DFT results

When Ag2 Cu1 Li1 Se4 Zr1 (P-42m) is calculated with DFT (PBEsol) (remark: doubtful: the cell and its end members may not have kept one structure), the mixing enthalpy with respect to P-43m LiAg3ZrSe4 and P-43m LiCu3ZrSe4 is -12.71 meV atom⁻¹.
When LiCu2AgZrSe4 (P-42m) is calculated with SevenNet-0 (machine-learned potential) (remark: doubtful: the cell and its end members may not have kept one structure), the mixing enthalpy with respect to P-43m LiAg3ZrSe4 and P-43m LiCu3ZrSe4 is -15.07 meV atom⁻¹.